Calculated properties

monoclinic HfO2 (space group P2_1/c), N on the O site next to Sc on the Hf site, defect charge -1, S = 1/2, O position (4 × Hf, d_avg = 2.20 Å), ~C1 point symmetry / DD-PBE0 on HSE06 geometries (remark: this charge is never the stable one) / net unpaired spin on all hafnium atoms combined: -0.01 electrons / net unpaired spin on all nitrogen atoms combined: 0.80 electrons / net unpaired spin on all oxygen atoms combined: 0.19 electrons / net unpaired spin on all scandium atoms combined: 0.03 electrons
α-cristobalite SiO2(101) with 4.9 single silanols per nm², reaction O-SiF3* + H2O → O-SiF2(OH)* + HF (co-reactant's ligand exchange; following O-H* + SiF4 → O-SiF3* + HF; the grafted Si is bonded to one O of the surface), 1.63 nm² cell / transition-state theory on rev-vdW-DF2//r2SCAN+rVV10 (remark: r2SCAN+rVV10 missed its lab check on barriers; a higher saddle may lie on the way; the products lie above the transition state) / log10 reaction rate (s⁻¹ per free site, from the gas, 1 Torr, 100 °C): 0.5 / log10 reaction rate (s⁻¹ per free site, from the gas, 1 Torr, 200 °C): 0.4 / log10 reaction rate (s⁻¹ per free site, from the gas, 1 Torr, 300 °C): 0.4 / log10 reaction rate (s⁻¹ per free site, from the gas, 1 Torr, 400 °C): 0.4 / log10(k/s⁻¹) from the adsorbed state at 100 °C: 3.0 / log10(k/s⁻¹) from the adsorbed state at 200 °C: 4.7